orthorhombic Cu2GeO3 [Cmc21], temperature: 600, bands: hse06, carriers: holes, doping: 19 | phonons at Γ and the response to a field (r²SCAN+U) | relative permittivity εr (static, AMSET input) 6.7 | effective phonon energy for polar optical scattering 41 meV
tetragonal CsBa2GeO4F [I4/mcm] | DFT (r2SCAN) | density ρ 5.71 g/cm3 | decomposition energy (negative if stable) 27 meV atom⁻¹ | cohesive energy per atom 5.02 eV per atom
orthorhombic BaBe8As2P4 [Immm] | hybrid DFT (HSE06) | calculated smallest valence-to-conduction band separation at the same k-point 0.39 eV
Ba2CuMoO6 [Cmc21] | r²SCAN+U | shear modulus 52 GPa | Young's modulus of elasticity 134 GPa
2H-SrNiO3, temperature: 600, bands: hse06, doping: 21 | r²SCAN's bands fitted to HSE06's (with spin-orbit coupling) | HSE06+SOC band gap of the bands used (negative for band overlap) 3.02 eV
monoclinic Bi6Mo2TeO18 [Pc] | DFT (r2SCAN) | enthalpy of formation -1.57 eV per atom
cubic Tm6YS8 [Fm-3m] | anisotropic Eliashberg theory in r²SCAN | Tc (anisotropic Eliashberg, r2SCAN) 0.4 K
tetragonal TiTaC2 [I41/amd] | DFT (r2SCAN) | shear modulus 225 GPa | Young's modulus of elasticity 542 GPa